{"compound": "Ru(acac)3 adsorbed on Ru(0001) precovered with 23.9 B per nm²", "system": "1.59 nm² cell, acac: acetylacetonate", "method": "RPBE//rev-vdW-DF2", "remark": "the same calculation in rev-vdW-DF2 missed its lab check on clean surfaces; the search may have missed a lower arrangement of the layer", "adsorption energy (negative values indicate binding) [eV]": 0.66, "weakening of adsorption relative to the clean surface (positive if weaker) [eV]": -0.39}